Computed values

| crystal | symmetry | case | theory | result |
|---|---|---|---|---|
| CsK2Sc(PO4)2 | P-3m1 | electrons | HSE06 with spin–orbit coupling | thermopower S with 1e+18 carriers/cm³ at 300 K -528 uV/K; thermopower S with 1e+19 carriers/cm³ at 300 K -332 uV/K; thermopower S with 1e+20 carriers/cm³ at 300 K -153 uV/K; thermopower S with 1e+21 carriers/cm³ at 300 K -46 uV/K |
| Hf3Te2 (hafnium telluride) | I4/mmm | - | r2SCAN+rVV10 | average linear CTE at 1000 K 10.5 ppm/K; average linear CTE at 1300 K 10.5 ppm/K |